Computed values

Q: What does r²SCAN+U give for Mg2FeTeO6 in P1?
A: The mean electron mass is 0.45 electron masses.

Q: What does r²SCAN+U give for Cu2NiF6 in C2/c?
A: The mean electron mass is 4.90 electron masses.

Task: estimate the r2SCAN result for Ac1 Ba4 Ir3 O12 in C2/m.
Answer: mean electron mass 3.60 electron masses

Q: What does r2SCAN give for Al1 Cs2 O10 P3 in P2_1/c?
A: The mean electron mass is 0.52 electron masses.

Q: What does r2SCAN give for Na3TcN3 in P21/c?
A: The mean electron mass is 4.70 electron masses.

Q: What does r²SCAN+rVV10 give for Cl4 I1 Na1 Pb2 in C2/m?
A: The mean electron mass is 0.59 electron masses.

Q: What does r2SCAN give for olivine-type lithium magnesium phosphate?
A: The mean electron mass is 0.52 electron masses.

Q: What does r2SCAN give for Ga2SeS2 in Cc?
A: The mean electron mass is 0.26 electron masses.

Task: estimate the r2SCAN result for lanthanum orthotellurate in P2_1/c.
Answer: mean electron mass 1.00 electron masses

Task: estimate the r2SCAN result for Y3Ag3TiS8 in R-3m.
Answer: mean electron mass 2.30 electron masses

Task: estimate the r2SCAN result for distorted perovskite calcium hafnium sulfide.
Answer: mean electron mass 0.57 electron masses

Task: estimate the r2SCAN result for Al1 Li3 S6 Sc2 in C2/m.
Answer: mean electron mass 0.69 electron masses